Calculated properties

InAl3P4 (P-43m), palladium replacing aluminum, chemically ordered alloy
functional: r²SCAN
remark: this charge state isn't settled
nearest-neighbour distance dNN of Pd (neighbour: P), charge -1: 2.39 Å
Pd off-site displacement, q = -1: 0.04 Å